Hf4Zr6Co9AuSn2Bi8 in P-4, temperature: 900, bands: hse06, carriers: electrons, doping: 19 | AMSET without the carriers' screening of phonons (r2SCAN's bands fitted to HSE06's, with spin-orbit coupling) | S (AMSET, n_e = 10¹⁹ cm⁻³, T = 900 K) -561 uV/K | n-type PF_max at 900 K calculated with AMSET 39.0 μW/(cm K²) | peak n-type thermoelectric power factor S²σ at 900 K along the most favorable axis, from AMSET 66.2 μW/(cm K²) | ratio of the maximum n-type power factor along the best axis to the worst-axis power factor at the same carrier concentration (AMSET, 900 K) 2.6 | peak dimensionless figure of merit for electron carriers at 900 K with an assumed phonon thermal conductivity κ_ph 1.55
ZnInSbTe in Cc | hybrid DFT (HSE06) | theoretical direct band gap 1.08 eV